With LAK on r2SCAN geometries, we obtain for a Zn atom (bonded to 4 O; 2.75 Å from the defect) at interstitial H (charge -1; as a hydroxyl; nearest metals Ga at 2.4 Å, In at 2.6 Å, Ga at 2.7 Å, Zn at 2.8 Å and In at 3.3 Å) in InGaZnO₄ with an amorphous structure (remark: such values missed their lab check; a learned potential made the glass; it may ionize in a larger cell; metals trap two of the electrons, and in HSE06 such forms are almost never as stable as charge +1) a ⁶⁷Zn NMR quadrupolar coupling parameter C_Q of 23.0 MHz.